First-principles data

monoclinic ZrTa3Si3Ge (Pm) by SG4 -> density of states within about 0.2 eV of the Fermi energy 0.521 states/eV per atom
tetragonal Mn2AlGaN (P4/mmm) by rSCAN -> density of states within about 0.2 eV of the Fermi energy 0.564 states/eV per atom, near-EF spin polarization -18.00 %, max. atomic spin moment ms 3.015 Bohr magnetons